First-principles data

According to r2SCAN meta-GGA, the (10-10) surface of MgIn6Sn2 (P-3m1) (9.0 Å film) has a work function Φ of 4.04 eV.
According to HSE06 hybrid DFT, the (100) surface plane of Ta8Nb5 (P-1) (15.7 Å film) has a work function Φ of 4.14 eV.
At the WC level, the (001) surface plane of Hf4AuS8 (F-43m) (5.2 Å film) shows a work function Φ of 4.10 eV.
According to r2SCAN meta-GGA, the (100) surface plane of Mn2FeNi (I-4m2) (5.2 Å film) (remark: doubtful) has a work function Φ of 4.11 eV.
According to DFT (PBEsol), a (100) surface slab of Hf4Se (about 8 Å thick) has a work function Φ of 3.33 eV.
According to DFT (PBEsol), the (110) surface of Hf3Zn2In (P4/mmm) (8.5 Å film) has a work function Φ of 3.96 eV.
At the DFT-LDA level, the (11-20) surface plane of BaSrPtGe (R3m) (4.4 Å film) shows a work function Φ of 2.94 eV.
According to WC, the (10-10) surface plane of MgCu3Zn2 (P6_3/mmc) (7.2 Å film) has a work function Φ of 3.97 eV.
According to DFT (PBEsol), the (110) surface plane of Y2ZnAl (P4/mmm) (5.0 Å film) has a work function Φ of 3.37 eV.
According to DFT (PBEsol), the (10-10) surface of Sc2SiSe (R-3m) (10.9 Å film) has a work function Φ of 3.72 eV.
According to HSE06 hybrid DFT, the (110) surface of Rh5Zn4Si (P4/mmm) (4.2 Å film) has a work function Φ of 4.81 eV.
At the DFT (PBEsol) level, the (100) surface plane of PrAu2Si2 (I4/mmm) (8.5 Å film) shows a work function Φ of 4.13 eV.